Computed values

* Pd₅Ta in Cmmm: r2SCAN mean net atomic charge of Ta from Bader analysis 1.67 e, mean net atomic charge of Pd from Bader analysis -0.33 e
* AlPO₄ in P2₁: r2SCAN mean net atomic charge of Al from Bader analysis 2.61 e, mean net atomic charge of P from Bader analysis 3.95 e, mean net atomic charge of O from Bader analysis -1.64 e
* Ru₂BiLuO₇ in Imma: r2SCAN mean net atomic charge of Lu from Bader analysis 2.25 e, mean net atomic charge of Bi from Bader analysis 2.02 e, mean net atomic charge of Ru from Bader analysis 1.88 e, mean net atomic charge of O from Bader analysis -1.15 e
* Bi₂O₃ in R3̄c: r2SCAN mean net atomic charge of Bi from Bader analysis 1.89 e, mean net atomic charge of O from Bader analysis -1.26 e
* TaWCr2 in Fm-3m: r2SCAN mean net atomic charge of Ta from Bader analysis 0.58 e, mean net atomic charge of W from Bader analysis -0.58 e, mean net atomic charge of Cr from Bader analysis 0.00 e
* Sn₂Mn₂Ba in I4/mmm: r2SCAN mean net atomic charge of Ba from Bader analysis 1.26 e, mean net atomic charge of Mn from Bader analysis 0.42 e, mean net atomic charge of Sn from Bader analysis -1.05 e
* C₁₂H₃₀O₂₄Sm₂ in P1̄: r2SCAN+rVV10 mean net atomic charge of Sm from Bader analysis 2.34 e, mean net atomic charge of H from Bader analysis 0.53 e, mean net atomic charge of C from Bader analysis 0.84 e, mean net atomic charge of O from Bader analysis -1.28 e
* Ag₂Y₃KSe₆ in C2/m: r2SCAN+rVV10 mean net atomic charge of K from Bader analysis 0.78 e, mean net atomic charge of Ag from Bader analysis 0.42 e, mean net atomic charge of Y from Bader analysis 1.96 e, mean net atomic charge of Se from Bader analysis -1.25 e
* PtLa₆N₄ in Cmcm: r2SCAN mean net atomic charge of La from Bader analysis 1.53 e, mean net atomic charge of Pt from Bader analysis -1.94 e, mean net atomic charge of N from Bader analysis -1.82 e
* PtFeV₂ in P4/mmm: r2SCAN mean net atomic charge of V from Bader analysis 0.95 e, mean net atomic charge of Fe from Bader analysis -0.12 e, mean net atomic charge of Pt from Bader analysis -1.77 e
* TaYbF₇ in P2₁/m: r2SCAN mean net atomic charge of Yb from Bader analysis 1.89 e, mean net atomic charge of Ta from Bader analysis 3.21 e, mean net atomic charge of F from Bader analysis -0.73 e
* Zr5Sn2C3 in R-3m: r2SCAN mean net atomic charge of Zr from Bader analysis 1.69 e, mean net atomic charge of Sn from Bader analysis -0.99 e, mean net atomic charge of C from Bader analysis -2.16 e
* Cs2Mg3GeAs4 in C222: r2SCAN+rVV10 mean net atomic charge of Cs from Bader analysis 0.77 e, mean net atomic charge of Mg from Bader analysis 1.59 e, mean net atomic charge of Ge from Bader analysis 0.34 e, mean net atomic charge of As from Bader analysis -1.66 e
* K₂CaMg₅Si₈O₂₄H₂ in C2: r2SCAN mean net atomic charge of K from Bader analysis 0.87 e, mean net atomic charge of Ca from Bader analysis 1.65 e, mean net atomic charge of Mg from Bader analysis 1.77 e, mean net atomic charge of H from Bader analysis 0.54 e, mean net atomic charge of Si from Bader analysis 3.33 e, mean net atomic charge of O from Bader analysis -1.66 e
* Ag₄Pt₇ in C2/m: r2SCAN mean net atomic charge of Pt from Bader analysis -0.12 e, mean net atomic charge of Ag from Bader analysis 0.21 e
* Be₂MgSrF₈ in C2/m: r2SCAN mean net atomic charge of Sr from Bader analysis 1.77 e, mean net atomic charge of Mg from Bader analysis 1.80 e, mean net atomic charge of Be from Bader analysis 1.78 e, mean net atomic charge of F from Bader analysis -0.89 e